DFT results

crystal  symmetry  system  theory  remark  result
iron(IV) fluoride (FeF₄)  #65  -  LC-ωPBE  not the ground state  magnetic moment per atom 0.00 Bohr magnetons per atom
BaCaSe₄Sr₂  #65  (010) plane strained biaxially by +1.5%  HSE06  -  calculated lowest direct band-gap energy E_dir 2.967 eV
CsRbAuP  Ama2  -  LDA  -  cell volume per atom 29.8 Å³ per atom
HfN₆Nb₂Ru₃  #149  -  PBEsol  -  ΔHf -0.51 eV/atom